## FrYSiS₄ (space group P2₁2₁2₁, orthorhombic)
r²SCAN+rVV10 results
enthalpy of formation: -1.67 eV atom⁻¹

## Ba₃Ge₂As₄ (space group C2/c, monoclinic)
r²SCAN+rVV10 shifted to the HSE06 gap results
refractive index at 589 nm at 8° to the c axis: 3.64
refractive index at 589 nm for light polarized along b: 3.67
refractive index nearly perpendicular to (100) at a wavelength of 589 nm: 4.22